Relaxed structures from a DFT study of CO2 adsorbed on Si-terminated tetragonal MoSi2(112) precovered with 7.3 O per nm²

They can include metastable forms and reference structures, such as a clean host or a free molecule. Learned potentials proposed many of the starting structures, and made any amorphous part.

A slab (CMo24O11Si60), relaxed in rev-vdW-DF2 with the first 48 atoms held:
96
Lattice="12.8556 0 0 -3.222 9.6417 0 0 0 22.5" pbc="T T F"
Si 3.178 3.18 6
Si 9.606 3.18 6
Si -0.039 6.394 6
Si 6.389 6.394 6
Si 3.172 9.608 6
Si 9.6 9.608 6
Si 5.609 2.397 6.673
Si 12.036 2.397 6.673
Si 2.392 5.611 6.673
Si 8.82 5.611 6.673
Si -0.825 8.825 6.673
Si 5.603 8.825 6.673
Mo 1.581 1.583 7.321
Mo 8.009 1.583 7.321
Mo 4.793 4.797 7.321
Mo 11.22 4.797 7.321
Mo 1.576 8.011 7.321
Mo 8.004 8.011 7.321
Si 3.982 0.769 7.968
Si 10.41 0.769 7.968
Si 0.765 3.983 7.968
Si 7.193 3.983 7.968
Si 3.977 7.197 7.968
Si 10.404 7.197 7.968
Si 3.196 3.199 8.641
Si 9.624 3.199 8.641
Si -0.02 6.413 8.641
Si 6.407 6.413 8.641
Si 3.191 9.627 8.641
Si 9.619 9.627 8.641
Mo 5.597 2.385 9.289
Mo 12.024 2.385 9.289
Mo 2.38 5.599 9.289
Mo 8.808 5.599 9.289
Mo -0.836 8.813 9.289
Mo 5.591 8.813 9.289
Si 1.57 1.571 9.937
Si 7.997 1.571 9.937
Si 4.781 4.785 9.937
Si 11.209 4.785 9.937
Si 1.564 7.999 9.937
Si 7.992 7.999 9.937
Si 4 0.787 10.609
Si 10.428 0.787 10.609
Si 0.784 4.001 10.609
Si 7.212 4.001 10.609
Si 3.995 7.215 10.609
Si 10.423 7.215 10.609
Mo -0.05 6.387 11.232
Mo 6.401 6.405 11.176
Mo 9.615 9.612 11.241
Mo 3.198 3.185 11.27
Mo 9.607 3.24 11.289
Mo 3.188 9.627 11.284
Si 5.62 2.364 11.907
Si 12.01 2.383 11.913
Si 8.765 5.635 11.914
Si -0.828 8.765 11.995
Si 5.583 8.779 11.993
Si 2.354 5.569 12.133
Si 1.623 1.519 12.435
Si 4.868 4.88 12.477
Si 1.673 7.978 12.506
Si 7.945 8.071 12.465
Si 8.016 1.69 12.605
Si -1.542 4.956 12.771
Mo 10.376 0.822 13.089
Mo 0.77 3.886 13.164
Mo 7.176 4.021 13.21
Mo 4.087 7.175 13.203
Mo 10.281 7.344 13.202
Mo 4.046 0.776 13.251
Si 9.586 3.447 13.822
Si 9.191 9.419 14.033
Si 2.787 2.824 14.056
Si 2.988 9.268 14.146
Si 5.354 2.703 14.365
Si -0.584 2.347 14.491
Si 8.927 5.781 14.548
Si -0.481 8.433 14.566
Si 5.558 9.17 14.585
O 10.576 2.421 14.804
Si 1.076 5.617 14.807
O 7.269 5.776 14.841
O 0.527 7.142 14.946
O 3.954 3.762 15.015
Si 5.877 6.732 15.11
O 7.383 0.301 15.18
O 0.038 0.946 15.181
Si 3.744 5.545 15.203
C -2.359 7.237 15.323
O 6.307 8.195 15.751
O 2.271 5.541 15.958
O 9.727 6.373 16.012
O -1.565 8.012 16.006
O 5.023 5.826 16.218

A slab (Mo24O9Si60), relaxed in rev-vdW-DF2 with the first 48 atoms held:
93
Lattice="12.8556 0 0 -3.222 9.6417 0 0 0 22.5" pbc="T T F"
Si 3.178 3.18 6
Si 9.606 3.18 6
Si -0.039 6.394 6
Si 6.389 6.394 6
Si 3.172 9.608 6
Si 9.6 9.608 6
Si 5.609 2.397 6.673
Si 12.036 2.397 6.673
Si 2.392 5.611 6.673
Si 8.82 5.611 6.673
Si -0.825 8.825 6.673
Si 5.603 8.825 6.673
Mo 1.581 1.583 7.321
Mo 8.009 1.583 7.321
Mo 4.793 4.797 7.321
Mo 11.22 4.797 7.321
Mo 1.576 8.011 7.321
Mo 8.004 8.011 7.321
Si 3.982 0.769 7.968
Si 10.41 0.769 7.968
Si 0.765 3.983 7.968
Si 7.193 3.983 7.968
Si 3.977 7.197 7.968
Si 10.404 7.197 7.968
Si 3.196 3.199 8.641
Si 9.624 3.199 8.641
Si -0.02 6.413 8.641
Si 6.407 6.413 8.641
Si 3.191 9.627 8.641
Si 9.619 9.627 8.641
Mo 5.597 2.385 9.289
Mo 12.024 2.385 9.289
Mo 2.38 5.599 9.289
Mo 8.808 5.599 9.289
Mo -0.836 8.813 9.289
Mo 5.591 8.813 9.289
Si 1.57 1.571 9.937
Si 7.997 1.571 9.937
Si 4.781 4.785 9.937
Si 11.209 4.785 9.937
Si 1.564 7.999 9.937
Si 7.992 7.999 9.937
Si 4 0.787 10.609
Si 10.428 0.787 10.609
Si 0.784 4.001 10.609
Si 7.212 4.001 10.609
Si 3.995 7.215 10.609
Si 10.423 7.215 10.609
Mo -0.048 6.392 11.244
Mo 6.405 6.398 11.179
Mo 9.614 9.615 11.242
Mo 3.195 3.181 11.271
Mo 9.61 3.231 11.297
Mo 3.189 9.624 11.293
Si 5.616 2.364 11.893
Si 12.013 2.37 11.921
Si 8.771 5.627 11.898
Si -0.859 8.797 11.882
Si 5.595 8.758 11.995
Si 2.35 5.557 12.132
Si 1.607 1.521 12.45
Si 4.866 4.885 12.479
Si 1.685 7.965 12.497
Si 7.978 8.068 12.47
Si 8.019 1.655 12.588
Si -1.569 4.901 12.673
Mo 10.394 0.794 13.096
Mo 4.051 0.777 13.232
Mo 0.755 3.897 13.168
Mo 7.186 4.028 13.21
Mo 4.073 7.172 13.204
Mo 10.33 7.312 13.196
Si 9.49 3.3 13.826
Si 2.781 2.83 14.043
Si 3.001 9.275 14.139
Si 9.233 9.377 14.105
Si -0.413 8.389 14.3
Si 5.347 2.711 14.358
Si 8.873 5.76 14.374
Si -0.59 2.352 14.492
Si 5.573 9.158 14.592
O 10.575 2.422 14.827
Si 0.992 5.634 14.845
O 7.228 5.758 14.813
O 3.937 3.769 15.011
Si 5.843 6.72 15.106
O 0.304 7.105 15.135
O 7.401 0.309 15.169
O 0.031 0.969 15.21
Si 3.701 5.552 15.193
O 6.29 8.17 15.765
O 2.228 5.562 15.955
O 4.981 5.823 16.215
